Computed values

We ran r2SCAN+U on SrCaTiNbO6 (space group F-43m) and found that its saturation magnetic polarisation J$_{s}$ is 0.025 T and its spin polarization P at the Fermi energy is 5 %.
When CsAg2CeCl6 (space group R-3, no. 148) is calculated with r2SCAN+U, the saturation magnetic polarisation J$_{s}$ is 0.034 T.
We ran r2SCAN on K2BrF8 (space group C2/m) and found that its saturation magnetic polarisation J$_{s}$ is 0.059 T.
When Pu$_{2}$AsI$_{2}$ (space group P$\bar{3}$m1) is calculated with r2SCAN+rVV10, the saturation magnetic polarisation J$_{s}$ is 0.77 T and the spin polarization P at the Fermi energy is 100 %.
When Ba$_{3}$MnAs$_{3}$ (space group Cmce) is calculated with r2SCAN+rVV10, the saturation magnetic polarisation J$_{s}$ is 0.21 T and the spin polarization P at the Fermi energy is 100 %.
When Ti$_{9}$S$_{2}$ (space group I4$_{1}$/amd) is calculated with r2SCAN, the saturation magnetic polarisation J$_{s}$ is 0.033 T and the spin polarization P at the Fermi energy is -6 %.
When MnNi5Si (space group P4/mmm) is calculated with r2SCAN, the saturation magnetic polarisation J$_{s}$ is 0.67 T and the spin polarization P at the Fermi energy is -38 %.
We ran r2SCAN+rVV10 on CePaSe$_{4}$ (space group P4/mmm) and found that its saturation magnetic polarisation J$_{s}$ is 0.072 T and its spin polarization P at the Fermi energy is 100 %.
We ran r2SCAN on tetragonal Mn2B (space group I4/mcm) and found that its saturation magnetic polarisation J$_{s}$ is 0.028 T and its spin polarization P at the Fermi energy is -39 %.
We ran r2SCAN on Sc$_{3}$Ni$_{8}$Ag (space group R3m) and found that its saturation magnetic polarisation J$_{s}$ is 0.035 T and its spin polarization P at the Fermi energy is -12 %.
We ran r2SCAN on Mn$_{2}$CoB$_{2}$ (space group P4/mbm) and found that its saturation magnetic polarisation J$_{s}$ is 1.78 T and its spin polarization P at the Fermi energy is 48 %.
When (NH4)2Co(H2P2O7)2·2H2O (space group P-1) is calculated with r2SCAN+U+rVV10, the saturation magnetic polarisation J$_{s}$ is 0.098 T.
When Rb$_{3}$LiZn$_{2}$F$_{9}$ (space group P$\bar{3}$m1) is calculated with r2SCAN, the saturation magnetic polarisation J$_{s}$ is 0.057 T and the spin polarization P at the Fermi energy is -100 %.
We ran r2SCAN on Sr$_{2}$Eu$_{2}$SnF$_{10}$ (space group I4/mmm) and found that its saturation magnetic polarisation J$_{s}$ is 0.66 T and its spin polarization P at the Fermi energy is 87 %.
When Rb$_{4}$LaNp$_{3}$Se$_{8}$ (space group R$\bar{3}$m) is calculated with r2SCAN+rVV10, the saturation magnetic polarisation J$_{s}$ is 0.27 T.
We ran r2SCAN+U on CaYPuO$_{6}$ (space group P$\bar{3}$1c) and found that its saturation magnetic polarisation J$_{s}$ is 0.088 T.